Simulation summary

[r²SCAN+D3(BJ)+SOC] SnZnAgNaS₄ (space group I4̄): mixing enthalpy with respect to I4̄2m Ag₂ZnSnS₄ and I4̄2m Na₂ZnSnS₄ = 0.280 meV atom⁻¹